Within PET-MAD-S 1.6 (machine-learned potential), a neutral Al monovacancy (V_Al) in Sc4IrCuAl2 (space group R-3m, no. 166) (+0.5% biaxial strain in the (0001) plane (cubic {111}), 32-atom supercell, referenced to the pure elements) is found to have a formation energy of 1.08 eV.